Computed values

When Fe3GaSn2 (P6/mmm) is calculated with r²SCAN, the largest atomic moment is 2.47 μB, the magnetisation is 0.00 T, the size of the spin polarisation at Fermi level is 0.00 % and the lead of parallel spins over the best other order is -15.8 meV per magnetic atom.
When orthorhombic ordered Sr₀.₂₅Ca₀.₇₅MnO₃ (Pmc2₁) is calculated with r2SCAN+U, the largest atomic moment is 2.53 μB, the magnetisation is 0.00 T and the lead of parallel spins over the best other order is -26.5 meV per magnetic atom.
We ran r²SCAN on CsMnIrH6 (P4/nmm) and found that its largest atomic moment is 3.77 μB, its magnetisation is 0.00 T and its lead of parallel spins over the best other order is -26 meV per magnetic atom.
When rhombohedral MgScTi₃V₃N₈ (R3̄m) is calculated with r²SCAN, the largest atomic moment is 1.48 μB, the magnetisation is 0.00 T, the size of the spin polarisation at Fermi level is 0.00 % and the lead of parallel spins over the best other order is -110 meV per magnetic atom.